DFT results

Compound	Case	Functional	Remark	Result
hydroxylated h-La$_{2}$O$_{3}$(0001) with 10.0 OH/nm²	reaction O-AlMeCl* + H2O → O-AlCl(OH)* + CH4 (co-reactant's ligand exchange; following O-H* + AlMe2Cl → O-AlMeCl* + CH4; the grafted Al is bonded to one O and one OH of the surface), 1.20 nm² slab cell	r2SCAN+rVV10	the saddle covers only a later part of the step	transition-state Bader charge of the reacting Al atom 2.52 e; transition-state Bader charge of the reacting C atom -0.59 e
amorphous SiO$_{2}$ slab bearing 4.1 OH per square nanometer of surface	band of the Si-O stretch of OH bonded to Si (mixed with the motion of the slab's own bonds; the lower in wavenumber of 2 such; 4 modes per cell) at the reacting site before the step O-H* + SiMe3(NMe2) → O-SiMe2(NMe2)* + CH4, lateral cell size 1.5 nm²	rev-vdW-DF2	one small patch, and a learned potential made the glass	mean bond length ⟨r⟩ of the stretching bonds 1.635 Å